First-principles data

We ran r²SCAN-D4/SMD//B3LYP-D4 on acid hydrolysis of the Si–O bond in the SiO2 cluster model Si(OSiH3)3-OSiH3 by aqueous H3O⁺ (microsolvated by 3 additional waters, etchant at 1 mol L⁻¹, second alternative to the lowest-energy path found, associative mechanism) (remark: this method missed its lab check; probably too high, as the hydronium must stay beside the bond) and found that its Gibbs energy barrier at 25 °C (largest rise from the reactants or any minimum reached first) is 98.4 kJ/mol.